r2SCAN+rVV10 predicts that La:Hf0.5Zr0.5O2 in the antipolar Pbca phase, 6.25 cation% La, with compensating V_O on 1.56% of O sites (epitaxial constraint: polar phase (001), biaxial strain -1%, orientation of lowest energy for this phase, 1 SQS, Hf15Zr15La2O63) has a V per cation of 33.65 Å³ and an average in-plane stress (positive = tensile, negative = compressive) of -2.9 GPa. rev-vdW-DF2 gives the SiClI adsorbate on the Co/Si-terminated CoSi(100) facet (remark: this method missed its lab check) a formation energy relative to HCl(g), SiH4(g), HI(g) and H2(g) of -3.16 eV. optB88-vdW//r2SCAN+rVV10 gives RuO4 adsorbed on a full inhibitor layer of C6H6 (bound by C6H6 → C6H6*; 2.5 per nm²), less one molecule per cell, on bare Ru(0001) (1.57 nm² cell) (remark: not checked against measurements) a molecular adsorption energy (negative if bound) of -4.37 eV. ωB97X-D3(BJ) predicts that gaseous GeHF2Cl⁺ (doublet, cation of: chlorodifluorogermane) has a Hirshfeld spin on each F of 0.00 and an unpaired spin population on chlorine from Hirshfeld analysis of 0.97.